Calculated properties

With rev-vdW-DF2//r²SCAN+rVV10, we obtain for the reaction [C4H9S]* + MoO2Cl2 → Cl* + [C4H9S]MoO2Cl* at a full inhibitor layer of butanethiol (bound by BuSH + OH* → C4H9S* + H2O; 3.0 per nm²) on hydroxylated monoclinic ZrO$_2$ (-111) surface with a bridging OH density of 4.5 nm⁻² (slab cell with a surface area of 1.33 nm²) (remark: not checked against measurements; in the adsorbed product the ligand only bridges to the surface) a reaction energy (from the separated reactants to the adsorbed products) of -2.00 eV. Calculations on the reaction Ru(EtCp)* + H2 → RuH* + EtCpH on β-Si3N4(0001) with 6.0 OH and 6.0 NH per nm², carrying the product of O-H* + Ru(EtCp)(NC4H4) → O-Ru(EtCp)* + pyrrole (slab cell with a surface area of 1.50 nm²) with r²SCAN+rVV10 (remark: not checked against measurements; other bonds change too; the slab has a lower form) yield a reaction energy (from the separated reactants to the adsorbed products) of -0.62 eV, a reaction energy (from the separated reactants to the separated products) of 2.37 eV and a desorption energy of the gaseous product of 3.00 eV. With optB88-vdW//r²SCAN+rVV10, we obtain for the reaction C5H13O2Si* + H2 → C5H14O2Si + H* at a full inhibitor layer of trimethoxy(propyl)silane (bound by Si(nPr)(OMe)3 + H* → SiC5H13O2* + CH4O; 1.8 per nm²) on TiN(111) capped by 1 ML O in the next-layer N positions, with one in three O bearing H (slab cell with a surface area of 1.62 nm²) (remark: r2SCAN+rVV10 missed its lab check on layers' densities and losses) a reaction energy (from the separated reactants to the adsorbed products) of 1.16 eV, a reaction energy (from the separated reactants to the separated products) of 2.44 eV and a desorption energy of the gaseous product of 1.27 eV. Calculations on the reaction O-H* + MoO2Cl2 → O-MoOCl2(OH)* on GaN(0001) with a mixed 3:1 OH:H$_2$O termination, one group on every top Ga atom (slab cell with a surface area of 1.05 nm²) with ωB97M-V//r²SCAN+rVV10 (remark: not checked against measurements; other bonds change too; the polar slab has an unscreened field; the slab has a lower form) yield a reaction energy (from the separated reactants to the adsorbed products) of -0.78 eV. Calculations on the reaction [C2H5O]* + Hf(NMe2)4 → NMe2* + [C2H5O]Hf(NMe2)3 (Hf(NMe2)4 = tetrakis(dimethylamido)hafnium) at a full inhibitor layer of ethanol (bound by EtOH → C2H5O* + H*; 5.1 per nm²), less one molecule per cell, on clean C54-TiSi$_2$(001) (slab cell with a surface area of 1.57 nm²) with optB88-vdW//r²SCAN+rVV10 (remark: not checked against measurements; other bonds change too; the slab has a lower form) yield a reaction energy (from the separated reactants to the adsorbed products) of 0.35 eV and a reaction energy (from the separated reactants to the separated products) of 0.07 eV. With rev-vdW-DF2//r²SCAN+rVV10, we obtain for the reaction Ru(tmm)(CO)3 → C7H5O3Ru* + H* (by C-H scission, and then H2O leaves to the gas; Ru(tmm)(CO)3 = tricarbonyl(trimethylenemethane)ruthenium) at a full inhibitor layer of butanethiol (bound by BuSH + OH* → C4H9S* + H2O; 5.7 per nm²), less one molecule per cell, on wurtzite CoO(0001) with 5.7 bridging OH per nm² (a model of cobalt's native oxide) (1.40 nm² cell) (remark: not checked against measurements; this method nearly closes the oxide's gap) a reaction energy (from the separated reactants to the adsorbed products) of 2.11 eV and a reaction energy (from the separated reactants to the separated products) of 2.30 eV. With optB88-vdW//r²SCAN+rVV10, we obtain for the reaction [C2H6N]* + MoO2Cl2 → Cl* + [C2H6N]MoO2Cl at a full inhibitor layer of (dimethylamino)trimethylsilane (bound by SiMe3(NMe2) + F* → C2H6N* + SiC3H9F; 2.5 per nm²), less one molecule per cell, on F-terminated amorphous HfO$_2$ (6.7 F nm⁻²) (slab cell with a surface area of 1.19 nm²) (remark: not checked against measurements; one patch of a glass that a learned potential made; other bonds change too; the slab has a lower form) a reaction energy (from the separated reactants to the adsorbed products) of -2.25 eV and a reaction energy (from the separated reactants to the separated products) of -0.79 eV. With HSE06-D3(BJ)//r²SCAN+rVV10, we obtain for the reaction O-H* + MoCl5 → O-MoCl4* + HCl on hydroxylated rutile SnO2(110), with 4.7 terminal OH and 4.7 bridging OH per nm² (1.29 nm² cell) (remark: not checked against measurements; other bonds change too; sensitive to the slab's thickness) a reaction energy (from the separated reactants to the adsorbed products) of -1.65 eV, a reaction energy (from the separated reactants to the separated products) of -1.33 eV and a desorption energy of the gaseous product of 0.32 eV.